First-principles data

Zr2Ti3Nb (P-6m2, hexagonal) | LDA (VWN) (remark: doubtful: it includes the strain energy of another functional's geometry) | energy of mixing ΔE_mix (reference states: ZrTi2 and ZrNb2, both in space group P-6m2) 16.64 meV per atom